Within r²SCAN, an In atom (bonded to 5 O; 2.65 Å from the defect) at interstitial H (charge -1; as a hydroxyl; nearest metals Zn at 2.4 Å, In at 2.6 Å, In at 2.6 Å, Zn at 2.8 Å and In at 3.2 Å) in amorphous form of InGaZnO4 (remark: not checked against measurements; a learned potential made the glass; it may ionize in a larger cell; metals trap two of the electrons, and in HSE06 such forms are almost never as stable as charge +1; includes a lasting rearrangement of the glass; without the cell's charged background, about 0.2 eV higher per unit of positive charge; with the core hole its sign may differ) is found to have an In 1s binding energy shift in the initial-state approximation, relative to the In mean in the pristine film of 0.12 eV and an initial-state chemical shift of the In 1s XPS binding energy from the same atom's defect-free value of 0.29 eV.